When Hf4AlN3 in P63/mmc is calculated with GGA-PBE, the density of states within about 0.4 eV of the Fermi level is 0.232 states/eV per atom.
When SnGeSi in P3m1 (+2.4% uniaxial strain along [0001]) is calculated with GFN1-xTB (tight binding), the energy relative to the unstrained cell is 4.262 meV/atom and the uniaxial stress, positive in tension is 2.183 GPa.
We ran SCAN on HfWTi₂O₈ in No. 47 (remark: doubtful) and found that its density of states within about 0.4 eV of the Fermi level is 0.338 states/eV per atom and its spin polarisation near the Fermi level is 54.41 %.
When ordered CdSe₀.₅Te₀.₅ in No. 115 is calculated with WC, the formation energy is -0.44 eV per atom.